{"compound": "Ru2Ir3Zn(110) surface", "space_group": "P4/mmm, #123", "system": "thickness t = 5.7 Å", "method": "DFT-PBEsol", "density of states within about 0.2 eV of the Fermi level [states/eV per atom]": 1.160}
{"compound": "V3Ni", "space_group": "Pm-3n, #223", "system": "titanium-for-vanadium substitution (Ti_V), 1 in every 24 substituted", "method": "DFT-r2SCAN", "substitution energy [eV]": -0.1}